Calculated properties

MgZn [Pmma]
functional: RPBE
electronic DOS in a window of about ±0.4 eV centered on the Fermi energy: 0.308 states/eV per atom